First-principles data

According to DFT-PBE, HfSi3O8 (space group P2) has a lowest q = 0 optical phonon frequency ν_opt (minus sign if imaginary) of 127.8 cm^-1, a ⟨ε∞⟩ of 4.032 and a static refractive index n(0) averaged over directions of 2.008.